When the step MoO* → Mo* + O* on the Si-terminated Mo₃Si(110) surface with a Si precoverage of 14.8 nm⁻² (1.35 nm² of surface per periodic cell) is calculated with RPBE//rev-vdW-DF2 (remark: the surface itself rearranges; the layer has a lower arrangement that the search missed; the barrier may be too high, as the path starts above the reactants' lowest state; the saddle has no imaginary mode on a rigid slab; a lower path, on which other bonds change too, may exist), the reverse reaction barrier with respect to separately adsorbed products is 1.25 eV.